{"compound": "a-InGaZnO₄ (cooling rate 270 K/ps)", "system": "Ga atom (bonded to 4 O; 2.96 Å from the defect) at an O vacancy holding one H (charge +1; as H on metal; the missing O was bonded to 2 In and 1 Zn; nearest metals Zn at 1.9 Å, In at 2.1 Å, In at 2.3 Å, Ga at 3.2 Å and Ga at 3.3 Å)", "method": "HSE06 on r2SCAN geometries", "remark": "such values missed their lab check; a learned potential made the glass", "quadrupole coupling C_Q of ⁷¹Ga [MHz]": -14.7}